(101)-oriented alpha-cristobalite SiO₂ with a silanol number of 4.9 OH/nm2 (all single silanols), reaction O-AlH2(NMe3)* + H2O → O-AlH(OH)(NMe3)* + H2 (co-reactant's ligand exchange; following O-H* + AlH3(NMe3) → O-AlH2(NMe3)* + H2; the grafted Al is bonded to one O of the surface), in-plane supercell area of 1.63 nm² | r2SCAN+rVV10 | saddle-point distance R(Al···O) of the bond formed in the reaction: 1.89 angstrom | saddle-point distance R(H···O) of the bond formed in the reaction: 1.45 angstrom | H–H separation in the transition state (bond formed in the reaction): 1.04 angstrom | transition-state O-H bond length, shorter of the two bonds broken: 1.05 angstrom | transition-state O-H bond length, longer of the two bonds broken: 1.19 angstrom | saddle-point distance R(Al···H) of the bond broken in the reaction: 1.81 angstrom